{"formula": "Mg₄Ge₂SnSiN₈", "sg": "P1", "xc": "optB88-vdW", "remark": "doubtful: it includes the strain energy of another functional's geometry", "energy of mixing ΔE_mix (reference states: Mg₂GeSiN₄ and Mg₂GeSnN₄, both in space group Pc) [meV atom⁻¹]": 0.191}